AlOCl, neutral O vacancy in a sheet, 24-atom cell | LDA | ionization potential: 8.0 eV
F6Pb2Sr in Immm, orthorhombic, (001)-oriented surface, 6.2 Å thick film | r²SCAN | ionization potential: 6.4 eV
Ca2HN in R-3m, rhombohedral, (11-20)-oriented surface, 3.5 Å thick film | BEEF-vdW | ionization potential: 3.0 eV
AlBiS2 in P2/c, monoclinic, (110)-oriented surface, 9.6 Å thick film | r²SCAN | ionization potential: 5.4 eV
Cd3Hg2SeTe4 in Imm2, (100) surface, 9.1 Å film | r²SCAN | ionization potential: 5.4 eV
AgBaS2ScSe in Cmcm, orthorhombic, (110)-oriented surface, 7.7 Å thick film | MS-B86bl | ionization potential: 4.4 eV
MgSnSr in Pnma, orthorhombic, (001)-oriented surface, 4.4 Å thick film | PBEsol+D3(BJ) | ionization potential: 2.1 eV
BeS3Zn2 in Imm2, orthorhombic, (010)-oriented surface, 16.5 Å thick film | MGGAC | ionization potential: 6.6 eV
IrSiTe in P2_1/c, monoclinic, (100)-oriented surface, 11.5 Å thick film | PBEsol | ionization potential: 5.1 eV
zinc blende PoZn, (110)-oriented surface, 6.7 Å thick film | HSE06 | ionization potential: 5.2 eV
Al2AsIn3P4 in Imm2, orthorhombic, (010)-oriented surface, 8.1 Å thick film | r²SCAN | ionization potential: 5.4 eV
AgCsS3 in C2/c, monoclinic, (001)-oriented surface, 10.3 Å thick film | r2SCAN+D3(BJ) | ionization potential: 4.7 eV
Se2Te, Se-site S in a sheet, 1 out of 24 | LDA | ionization potential: 5.9 eV
CaHgO2 in R-3m, rhombohedral, (11-20)-oriented surface, 7.1 Å thick film | HSE12 | ionization potential: 6.2 eV
GeTe2 in I-42d, tetragonal, (110)-oriented surface, 20.5 Å thick film | PBEsol | ionization potential: 4.8 eV
LaCuO3 in Pbcm, (110) surface, 7.6 Å film | vdW-DF-C09 | ionization potential: 4.3 eV